Calculated properties

Within r2SCAN meta-GGA, Sn on Ga's site with added H near the interface of amorphous Al2O3 on amorphous InGaZnO4 (0.6 Å into the amorphous InGaZnO4 from interface 1) (remark: one site in one model; not checked against measurements) is found to have an energy of reaction for passivation, atoms referenced to H2 molecules, Fermi energy at midgap of a-InGaZnO4 (negative = exothermic) of -1.61 eV.

Within HSE06 hybrid DFT, V_O + 2 H near the amorphous SiO2/amorphous InGaZnO4 interface, model 2 (0.5 Å into the amorphous InGaZnO4 from interface 1) (remark: one site in one model; includes a wider rearrangement of the stack; a lower structure may be missing; the passivant doesn't stay bonded at the defect; a nearby site is lower; a lower state of another sort isn't counted; an unsure charge correction; not checked against measurements) is found to have an energy of reaction for passivation, atoms referenced to H2 molecules, Fermi energy at midgap of a-InGaZnO4 (negative = exothermic) of -2.96 eV.